DFT results

* ScBi4SbTe9 (space group Cm): r2SCAN+rVV10 directionally averaged hole effective mass (harmonic mean) 0.331 m_0
* ZrHf2Se3S3 (space group Cm): rMS-RPBEl directionally averaged hole effective mass (harmonic mean) 0.670 m_0
* Cd4HgS2Se3 (space group Cm, #8): r2SCAN meta-GGA directionally averaged hole effective mass (harmonic mean) 0.227 m_0, ΔH_mix relative to Cd5S2Se3 (Cm) and Hg5S2Se3 (Cm) 3.588 meV atom⁻¹
* Mg2CdZnTe4 (space group R3m, #160): r2SCAN meta-GGA directionally averaged hole effective mass (harmonic mean) 0.343 m_0